DFT results

Within G0W0 from r2SCAN, C18H14O2N4 (space group C2/c) is found to have a calculated direct–fundamental quasiparticle gap difference (G₀W₀, electron–hole interaction neglected) of 0.01 eV.